Crystal, Space group, Case, Functional, Remark, Specific surface energy [J/m2]
VMoN2, P-6m2, "(11-20) surface, 5.6 Å film", PET-MAD-S 1.6 (machine-learned potential), -, 2.4
ordered In0.75Ga0.25Bi, "I-42m, tetragonal", "(001) surface, thickness t = 9.8 Å", GGA-PBEsol, -, 0.3
PtNiCu2, "C2/m, monoclinic", "(010) surface, thickness t = 7.9 Å", optB88-vdW, doubtful: it includes the strain energy of another functional's geometry, 2.3
InAlPSb, "R3m, rhombohedral", "(11-20) surface, thickness t = 4.3 Å", SevenNet-l3i5 (machine-learned potential), -, 0.5
W3Mo2, C2/m, "(100) surface, 10.6 Å film", GGA-PBE, -, 3.6
clausthalite (lead(II) selenide), -, "(110) surface, thickness t = 13.2 Å", RPBE, doubtful: it includes the strain energy of another functional's geometry, 0.2
ThMn2Ge2, "I4/mmm, tetragonal", "(100) surface, thickness t = 8.0 Å", GGA-PBEsol, -, 1.9
C14 NbFe2, -, "(10-10) surface, thickness t = 4.1 Å", DFT-LDA, doubtful: it includes the strain energy of another functional's geometry, 3.7